When Si replacing Ga next to the O vacancy in ZnGaInO4 (P2/m, No. 10) (with its cations ordered, on the O site with 1 Ga + 3 In neighbours at a mean 2.15 Å, net spin 1 μB at charge +2 and 0 μB at charge +1, in a metastable form at charge +1) is calculated with DD-r²SCAN (remark: one charge is never the lowest (negative U); the pair isn't bound at some charges; such values missed their lab check), the vertical photoionization energy (electron release from charge +1) is 1.80 eV, the vertical emission energy if radiative (hole capture at charge +1) is 2.28 eV and the vertical photoionization energy (hole release from charge +2) is 4.05 eV.
We ran ωB97M-V//PBE0-D3(BJ) on the gas-phase reaction Cu(Me-amd) → CuH + CH3NC(CH3)NCH2 (Me-amd: N,N'-dimethylacetamidinate) (remark: not checked against measurements) and found that its reaction enthalpy at 298 K is 157.6 kJ/mol.
When Ru(C2H5)(CO)2 adsorbed on the Ru (10-11) facet is calculated with rev-vdW-DF2 (remark: some starts fell apart, so it may be short-lived), the net Bader charge on the adsorbate is -0.79 e, the work function change on adsorption (one adsorbate per 0.93 nm²) is -0.46 eV and the highest harmonic wavenumber of the adsorbate is 3091 cm-1.
When NO on the Si-terminated PtSi(011) surface (axes b < a < c) is calculated with rev-vdW-DF2 (remark: this method missed its lab check), the adsorption energy (negative if bound) is -1.42 eV and the formation energy (against NH3(g), H2O(g) and H2(g)) is 2.80 eV.
When gaseous BCl3(AsH3) (name: (arsine)trichloroboron) is calculated with r²SCAN-D4//ωB97X-D3(BJ) (remark: not checked against measurements), the vertical ionization energy is 9.88 eV, the adiabatic electron affinity (the anion is in loosely held pieces) is 1.84 eV and the anion vertical detachment energy (the anion is in loosely held pieces) is 4.63 eV.
When the reaction BH2* → BH* + H* (decomposition of an adsorbed fragment; the group's H moves to a surface Ge atom that is two bonds from its site, and its B atom bonds to a surface Ge atom that is bonded to its site) at the two atoms of one dimer (Ge-BH2 and Ge-H) on otherwise clean Ge (001)-2×1 surface with −3.0% in-plane lattice strain (2.41 nm² cell) is calculated with r²SCAN+rVV10 (remark: not checked against measurements; the surface rearranged as it relaxed), the reaction energy is 0.56 eV.
When SiHMe(OEt)2 adsorbed on α-cristobalite SiO2(101) with 4.9 single silanols per nm² (coverage 0.61 per nm², intact) is calculated with r²SCAN+rVV10, the deformation energy of the surface is 0.19 eV, the deformation energy of the adsorbate is 0.04 eV, the interaction energy of the deformed adsorbate and surface is -1.28 eV and the nonlocal dispersion term of the adsorption energy is -0.38 eV.
When calcium-doped ZrO2, monoclinic P21/c polymorph, 3.12% cation-site substitution, 1.56% of O sites vacant as compensation (clamped to the polar phase's (001) plane at +3% biaxial strain, in its own lowest orientation, one quasi-random Zr31CaO63 cell) is calculated with HSE06 on r²SCAN+rVV10 geometries (remark: not checked against measurements), the calculated band gap (counting any defect levels) is 5.24 eV.
When the gas-phase dissociation PMe2(OSiMe3) → PMe(OSiMe3) + CH3 is calculated with B2GP-PLYP-D3(BJ)//ωB97X-D3(BJ) (remark: not checked against measurements), the bond dissociation energy at 0 K is 2.97 eV.
When a Hf atom (in C4H12HfN2; bonded to 2 N, and to 3 N of the surface) of the adsorbed product of the step N-H* + N-Hf(NMe2)3* → (N)2Hf(NMe2)2* + HNMe2 (earlier: Hf(NMe2)4 binds at N-H and loses NMe2 as HNMe2) on (0001) face of beta-Si3N4 bearing 6.0 NH2 and 6.0 NH species per square nanometre (coverage 0.67 per nm²) is calculated with r²SCAN ΔSCF on r²SCAN+rVV10 geometries (remark: not checked against measurements; the product may have lower forms; less sure for a transition metal in a compound), the core-level Hf 4f7/2 binding-energy shift (relative to Hf bonded to 4 N in gaseous Hf(NMe2)4) is -0.93 eV, the initial-state part of the Hf 4f7/2 shift (relative to Hf bonded to 4 N in gaseous Hf(NMe2)4) is -0.06 eV and the final-state (screening) part of the Hf 4f7/2 shift (relative to Hf bonded to 4 N in gaseous Hf(NMe2)4) is -0.87 eV.
When an O atom (bonded to 3 In and 1 Zn; 3.86 Å from the defect) at an O vacancy holding two H (charge 0; as two H on metals; the missing O was bonded to 3 In and 1 Zn; nearest metals In at 2.1 Å, Zn at 2.1 Å, In at 2.2 Å, In at 2.6 Å and Zn at 2.9 Å) in amorphous In-Zn oxide (In:Zn = 1:3) is calculated with DFT (r2SCAN) (remark: not checked against measurements; a learned potential made the glass; with the core hole its sign may differ), the initial-state O 1s binding-energy shift (relative to its element's mean in the defect-free film) is 0.01 eV and the initial-state O 1s binding-energy shift (relative to the same atom without the defect) is 0.04 eV.
We ran r²SCAN+rVV10 on gadolinium- and germanium-doped Pca2_1 HfO2 with the two dopants on 12.5% and 6.25% of the cation sites respectively and 3.12% of the O sites vacant for charge compensation (stress-free, one quasi-random Hf26Gd4Ge2O62 cell, lowest unconstrained path found for polarization reversal in 32 formula units) (remark: not checked against measurements) and found that its switching barrier is 115.6 meV per formula unit.